First-principles data

Q: What does HSE06 give for the (111) surface of Zr3Sn (Pm-3m) (10.2 Å film)?
A: The E_vac − E_F is 4.16 eV.

Task: estimate the MS-PBEl result for a film with its surfaces parallel to the (11-20) planes of WTa2ZrC4 (≈8-Å-thick layer).
Answer: E_vac − E_F 3.67 eV

Task: estimate the r²SCAN+SOC result for the (100) face of monoclinic In2Au3Pt (C2/m, monoclinic) (slab thickness = 6.3 Å).
Answer: E_vac − E_F 4.49 eV

Task: estimate the HSE06 result for the (001) face of cubic GaAuBa (P213, cubic) (slab thickness = 10.4 Å).
Answer: E_vac − E_F 2.74 eV

Q: What does r²SCAN+SOC give for the (001) face of NP-SnPdLa (slab thickness = 15.8 Å)?
A: The E_vac − E_F is 3.00 eV.

Q: What does LDA give for a (001) film of TiPt4 (about 14 Å thick (on the ordered crystal's own axes), with Ni for the outermost Pt)?
A: The E_vac − E_F is 4.15 eV.

Q: What does PBEsol give for the (010) surface of AuZn5 (P21/m) (12.0 Å film)?
A: The E_vac − E_F is 4.10 eV.

Task: estimate the PBEsol result for the (110) face of tetragonal AlIr2Ta2Sb (I-42d, tetragonal) (slab thickness = 8.6 Å).
Answer: E_vac − E_F 4.43 eV

Q: What does optB88-vdW give for the (110) surface of La2PtN2 (I4/mmm) (10.5 Å film)?
A: The E_vac − E_F is 2.99 eV.

Q: What does HSE12 give for a film with its surfaces parallel to the (110) planes of ZnNiY2 (≈10-Å-thick layer)?
A: The E_vac − E_F is 3.22 eV.

Q: What does r2SCAN give for the (110) face of Heusler SnPd2Hf (Fm-3m, cubic) (slab thickness = 6.9 Å)?
A: The E_vac − E_F is 4.32 eV.

Task: estimate the optB88-vdW result for the (100) face of tetragonal Hf3P (I-4, tetragonal) (slab thickness = 10.6 Å).
Answer: E_vac − E_F 3.72 eV

Task: estimate the r2SCAN result for the (100) surface of Pd3Bi (Pmma) (21.1 Å film).
Answer: E_vac − E_F 4.54 eV

Task: estimate the PBEsol result for the (0001) face of rhombohedral Zn4CuAu2 (R-3m, rhombohedral) (slab thickness = 13.6 Å).
Answer: E_vac − E_F 4.19 eV

Task: estimate the PBEsol result for the (001) face of tetragonal YGe (I41/amd, tetragonal) (slab thickness = 16.0 Å).
Answer: E_vac − E_F 2.64 eV

Q: What does PBEsol give for the (101) face of tetragonal Cu3Ag2 (P4/mmm, tetragonal) (slab thickness = 8.3 Å)?
A: The E_vac − E_F is 4.47 eV.